Calculated properties

| Compound | Space group | Case | Functional | Remark | Result |
|---|---|---|---|---|---|
| AgC4N4Pd | #63 | - | r2SCAN+D3(BJ) | - | ΔE_f 0.55 eV atom⁻¹ |
| BaSr2S3 | P-3m1 | - | HSE06 | - | theoretical electronic band gap 3.27 eV |
| Li2Na2P2Sr | #166 | - | PBEsol | - | volume 20.4 Å^3/atom |
| Al2In3N8Sc3 | #10 | uniaxial strain ∥ [010]: -3% | PBEsol | without LO-TO splitting | maximum zone-center phonon frequency (no LO-TO splitting) 676 1/cm |
| AgPS | Pnma | +1.2% biaxial strain in the (001) plane | HSE06 | - | theoretical E_g (direct) 0.932 eV; strain energy per atom 1.482 meV/atom; mean in-plane stress σ_∥ (positive = tensile) 0.932 GPa |
| PtS3SeSn | #12 | - | HSE06 | - | theoretical E_g (direct) 1.862 eV |
| Ge3Mo8Si | #89 | - | PBEsol | - | volume 14.8 Å^3/atom |
| GeNbTi | #189 | - | HISS | doubtful: the average over energy may be far from the value at the Fermi level itself, and can even change the other way | mean density of states in a window of roughly ±0.2 eV centred on E_F 0.390 states/eV per atom |